First-principles data

[r2SCAN] RuGe (space group Pm-3m): volume = 13.7 Å³/atom